First-principles data

| compound | symmetry | system | method | remark | result |
|---|---|---|---|---|---|
| cubic silicon (Si) | Fd3̄m, #227 | decohesion between adjacent (100) planes, fracture between atomic planes initially 1.36 Å apart, faces reconstructed with lateral cell size 7.69 × 7.69 Å | r²SCAN | not checked against measurements | relaxed cleavage energy (sum over both faces, most stable structure found in r2SCAN) 2.93 J m⁻² |
| cubic silicon carbide (SiC) | F4̄3m, #216 | decohesion between adjacent (111) planes, split across an interplanar gap of 1.89 Å, exposing silicon on one face and carbon on the opposite face | HSE06 on r2SCAN geometries | not checked against measurements; may be of another magnetic state; may depend on the slab's thickness | relaxed work of separation W_sep in the 1×1 surface cell (both surfaces combined) 7.17 J m⁻² |
| MoSi2 | I4/mmm | cleavage on the (100) plane, C11b structure, cut between atomic planes 1.60 Å apart, with Mo and Si outermost on both sides | r²SCAN | not checked against measurements | relaxed work of separation W_sep in the 1×1 surface cell (both surfaces combined) 5.65 J m⁻²; rigid decohesion energy (sum over both surfaces, no relaxation) 5.94 J m⁻²; critical cleavage stress σ_c for rigid separation 42.8 GPa; crack opening at the maximum of the traction–separation curve 0.6 Å; rigid separation energy per cut bond 0.77 eV |
| Pt | Fm-3m | cleavage through a sheet of interstitial H in the (111) plane, 3.72 H per nm² or 1 per 4 primitive cells of the plane, neutral cell, cut between atomic planes 2.27 Å apart | PBEsol on rescaled r2SCAN geometries | not checked against measurements | ideal work of separation to form two relaxed surfaces 3.07 J m⁻² |
| cubic niobium (Nb) | Im3̄m, #229 | decohesion between adjacent (100) planes, cut across the 1.65 Å interlayer gap | RPBE on rescaled r2SCAN geometries | not checked against measurements | relaxed work of separation W_sep in the 1×1 surface cell (both surfaces combined) 4.33 J m⁻²; rigid decohesion energy (sum over both surfaces, no relaxation) 4.73 J m⁻²; rigid-block cohesive strength estimated at the separation of maximum traction in r2SCAN 26.0 GPa |
| cubic tantalum carbide (TaC) | Fm3̄m, #225 | decohesion between adjacent (111) planes, stepped cleavage, 6.31 × 6.31 Å surface cell, γ = 60° | r²SCAN | not checked against measurements | relaxed cleavage energy (sum over both faces, most stable structure found in r2SCAN) 6.37 J m⁻² |
| hexagonal tungsten diselenide (WSe₂) | P6₃/mmc, #194 | decohesion between adjacent (0001) planes, 2H stacking, split between two selenium planes initially separated by 3.25 Å | r2SCAN+rVV10 | not checked against measurements | relaxed work of separation W_sep in the 1×1 surface cell (both surfaces combined) 0.374 J m⁻²; rigid decohesion energy (sum over both surfaces, no relaxation) 0.374 J m⁻²; critical cleavage stress σ_c for rigid separation 1.72 GPa; crack opening at the maximum of the traction–separation curve 0.7 Å |
| cubic magnesium aluminate (MgAl₂O₄) | Fd3̄m, #227 | decohesion between adjacent (100) planes, spinel structure, a corrugated cut whose sides interlock by 0.22 Å, with O outermost on both sides | HSE06 on r2SCAN geometries | not checked against measurements; the slab may have begun to change phase, so it may depend on the thickness | relaxed work of separation W_sep in the 1×1 surface cell (both surfaces combined) 3.96 J m⁻² |
| Rh | Fm-3m | cleavage on the (100) plane, cut between atomic planes 1.90 Å apart | r²SCAN | not checked against measurements | relaxed work of separation W_sep in the 1×1 surface cell (both surfaces combined) 5.31 J m⁻²; rigid decohesion energy (sum over both surfaces, no relaxation) 5.44 J m⁻²; critical cleavage stress σ_c for rigid separation 36.5 GPa; crack opening at the maximum of the traction–separation curve 0.54 Å; rigid separation energy per cut bond 0.61 eV |
| tetragonal magnesium fluoride (MgF₂) | P4₂/mnm, #136 | decohesion between adjacent (100) planes, rutile structure, cleaved between atomic layers 0.49 Å apart, both surfaces F-terminated | HSE06 on r2SCAN geometries | not checked against measurements | relaxed work of separation W_sep in the 1×1 surface cell (both surfaces combined) 1.466 J m⁻² |
| Mo | Im-3m | cleavage on the (211) plane, cut between atomic planes 1.29 Å apart | RPBE on rescaled r2SCAN geometries | not checked against measurements | relaxed work of separation W_sep in the 1×1 surface cell (both surfaces combined) 5.46 J m⁻²; rigid decohesion energy (sum over both surfaces, no relaxation) 6.03 J m⁻²; rigid-block cohesive strength estimated at the separation of maximum traction in r2SCAN 35.0 GPa |
| cubic copper (Cu) | Fm3̄m, #225 | brittle cleavage along a (111) sheet of Fe solutes occupying Cu lattice sites, 4.52 Fe atoms/nm² (1 per 4 primitive surface cells), charge-neutral supercell, cleaved between atomic layers 2.06 Å apart | RPBE on rescaled r2SCAN geometries | not checked against measurements | ideal work of separation to form two relaxed surfaces 2.34 J m⁻² |
| cubic lead telluride (PbTe) | Fm3̄m, #225 | decohesion between adjacent (110) planes, cleavage across an interplanar gap of 2.31 Å, exposing Pb and Te atoms on each side | r²SCAN | not checked against measurements | relaxed work of separation W_sep in the 1×1 surface cell (both surfaces combined) 0.727 J m⁻²; rigid decohesion energy (sum over both surfaces, no relaxation) 0.951 J m⁻²; critical cleavage stress σ_c for rigid separation 5.49 GPa; crack opening at the maximum of the traction–separation curve 0.66 Å; rigid separation energy per cut bond 0.45 eV |
| cubic aluminum (Al) | Fm3̄m, #225 | decohesion at a (111) layer of interstitial hydrogen atoms, 1.61 H atoms/nm² (1 per 9 primitive surface cells), charge-neutral supercell, cleaved between atomic layers 2.30 Å apart | RPBE on rescaled r2SCAN geometries | not checked against measurements | ideal work of separation to form two relaxed surfaces 1.371 J m⁻² |
| cubic iridium (Ir) | Fm3̄m, #225 | decohesion between adjacent (311) planes, cut across the 1.16 Å interlayer gap | PBEsol on rescaled r2SCAN geometries | not checked against measurements | relaxed work of separation W_sep in the 1×1 surface cell (both surfaces combined) 6.66 J m⁻²; rigid decohesion energy (sum over both surfaces, no relaxation) 7.10 J m⁻²; rigid-block cohesive strength estimated at the separation of maximum traction in r2SCAN 43.7 GPa |
| C54 TiSi2(001) / about 5 Å of melt-quenched TaN / C54 TiSi2(001) junction | - | the lowest in energy of 3 small samples, listed from the bottom up, close-packed rows parallel, with a the shortest axis and c the longest | GGA-PBEsol | the same calculation in r2SCAN missed its lab check; a learned potential made the glass; the film is partly ordered; the film has reacted with the leads; the parted faces rebuild | W_sep (relaxed) at the weakest rigid cut 3.21 J m⁻² |
| cubic carbon (C) | Fd3̄m, #227 | decohesion between adjacent (110) planes, stepped cut, 2.52 × 7.12 Å cell | PBEsol on rescaled r2SCAN geometries | not checked against measurements; may be of another magnetic state | relaxed cleavage energy (sum over both faces, most stable structure found in r2SCAN) 10.04 J m⁻² |
| hexagonal cobalt (Co) | P6₃/mmc, #194 | brittle cleavage along a (0001) sheet of Zr solutes occupying Co lattice sites, 4.78 Zr atoms/nm² (1 per 4 primitive surface cells), charge-neutral supercell, cleaved between atomic layers 1.98 Å apart | RPBE on rescaled PBEsol geometries | not checked against measurements | ideal work of separation to form two relaxed surfaces 3.11 J m⁻² |
| cubic iron (Fe) | Im3̄m, #229 | brittle cleavage along a (110) sheet of Ni solutes occupying Fe lattice sites, 4.55 Ni atoms/nm² (1 per 4 primitive surface cells), charge-neutral supercell, cleaved between atomic layers 1.97 Å apart | r2SCAN on rescaled PBEsol geometries | not checked against measurements | ideal work of separation to form two relaxed surfaces 4.93 J m⁻² |
| hexagonal ruthenium (Ru) | P6₃/mmc, #194 | decohesion at a (0001) layer of interstitial hydrogen atoms, Γ_H = 15.79 nm⁻² (1 per primitive 2D cell), cell charge q = 0, cleaved between atomic planes spaced by 2.13 Å | RPBE on rescaled r2SCAN geometries | not checked against measurements | ideal work of separation to form two relaxed surfaces 2.73 J m⁻² |
| cubic magnesium oxide (MgO) | Fm3̄m, #225 | decohesion between adjacent (100) planes, cleavage across an interplanar gap of 2.10 Å, exposing Mg and O atoms on each side | PBEsol on rescaled r2SCAN geometries | not checked against measurements | relaxed work of separation W_sep in the 1×1 surface cell (both surfaces combined) 2.05 J m⁻²; rigid decohesion energy (sum over both surfaces, no relaxation) 2.09 J m⁻²; rigid-block cohesive strength estimated at the separation of maximum traction in r2SCAN 18.7 GPa |
| TaN | Fm-3m | cleavage on the (100) plane, cut between atomic planes 2.20 Å apart, with Ta and N outermost on both sides, reconstructed in a cell of 4.40 × 4.40 Å | PBEsol on rescaled r2SCAN geometries | not checked against measurements; may be of another magnetic state; in r2SCAN the structure is unstable, or nearly so, even before it's strained; may depend on the slab's thickness | relaxed cleavage energy (sum over both faces, most stable structure found in r2SCAN) 2.38 J m⁻² |
| TiN | Fm-3m | cleavage on the (110) plane, with a stepped cut in a cell of 4.23 × 5.98 Å | RPBE on rescaled r2SCAN geometries | not checked against measurements | relaxed cleavage energy (sum over both faces, most stable structure found in r2SCAN) 3.36 J m⁻² |
| PbS | Fm-3m | cleavage on the (110) plane, cut between atomic planes 2.11 Å apart, with Pb and S outermost on both sides | HSE06 on r2SCAN geometries | not checked against measurements; may depend on the slab's thickness | relaxed work of separation W_sep in the 1×1 surface cell (both surfaces combined) 0.653 J m⁻² |
| AlN | P63mc | cleavage on the (11-20) plane, wurtzite structure, cut between atomic planes 1.55 Å apart, with Al and N outermost on both sides | r²SCAN | not checked against measurements | relaxed work of separation W_sep in the 1×1 surface cell (both surfaces combined) 5.07 J m⁻²; rigid decohesion energy (sum over both surfaces, no relaxation) 6.03 J m⁻²; critical cleavage stress σ_c for rigid separation 45.9 GPa; crack opening at the maximum of the traction–separation curve 0.51 Å; rigid separation energy per cut bond 2.52 eV |
| RhAl | Pm-3m | cleavage on the (111) plane, cut between atomic planes 0.86 Å apart, with Al outermost on one side and Rh on the other | PBEsol on rescaled r2SCAN geometries | not checked against measurements | relaxed work of separation W_sep in the 1×1 surface cell (both surfaces combined) 5.05 J m⁻²; rigid decohesion energy (sum over both surfaces, no relaxation) 5.40 J m⁻²; rigid-block cohesive strength estimated at the separation of maximum traction in r2SCAN 30.4 GPa |
| tetragonal tungsten disilicide (WSi₂) | I4/mmm, #139 | decohesion between adjacent (112) planes, C11b, Si termination on both faces, layer spacing 0.67 Å at the cleavage plane | RPBE on rescaled r2SCAN geometries | not checked against measurements | relaxed work of separation W_sep in the 1×1 surface cell (both surfaces combined) 4.44 J m⁻²; rigid decohesion energy (sum over both surfaces, no relaxation) 5.18 J m⁻²; rigid-block cohesive strength estimated at the separation of maximum traction in r2SCAN 41.3 GPa |
| hexagonal beryllium (Be) | P6₃/mmc, #194 | decohesion between adjacent (011̄2) planes, fracture between atomic planes initially 0.44 Å apart, faces reconstructed with lateral cell size 2.26 × 10.60 Å | r2SCAN+rVV10 on r2SCAN geometries | not checked against measurements | relaxed cleavage energy (sum over both faces, most stable structure found in r2SCAN) 4.76 J m⁻² |
| cubic niobium carbide (NbC) | Fm3̄m, #225 | decohesion between adjacent (110) planes, cleavage across an interplanar gap of 1.58 Å, exposing Nb and C atoms on each side | r2SCAN+rVV10 on r2SCAN geometries | not checked against measurements; may depend on the slab's thickness; r2SCAN probably overstates the clean faces' magnetism | relaxed work of separation W_sep in the 1×1 surface cell (both surfaces combined) 7.01 J m⁻² |
| orthorhombic hafnium disilicide (HfSi₂) | Cmcm, #63 | decohesion between adjacent (010) planes, C49 structure, axes c < a < b, with a stepped cut in a cell of 3.64 × 7.31 Å | r2SCAN+rVV10 on r2SCAN geometries | not checked against measurements | relaxed cleavage energy (sum over both faces, most stable structure found in r2SCAN) 3.80 J m⁻² |
| tetragonal diplatinum silicide (Pt₂Si) | I4/mmm, #139 | decohesion between adjacent (100) planes, cleavage across an interplanar gap of 1.97 Å, exposing Pt and Si atoms on each side | PBEsol on rescaled r2SCAN geometries | not checked against measurements | relaxed work of separation W_sep in the 1×1 surface cell (both surfaces combined) 3.63 J m⁻²; rigid decohesion energy (sum over both surfaces, no relaxation) 3.83 J m⁻²; rigid-block cohesive strength estimated at the separation of maximum traction in r2SCAN 30.8 GPa |
| cubic cadmium telluride (CdTe) | F4̄3m, #216 | decohesion between adjacent (111) planes, stepped cleavage, 9.27 × 9.27 Å surface cell, γ = 60° | PBEsol on rescaled r2SCAN geometries | not checked against measurements; may be of another magnetic state; may depend on the slab's thickness | relaxed cleavage energy (sum over both faces, most stable structure found in r2SCAN) 0.748 J m⁻² |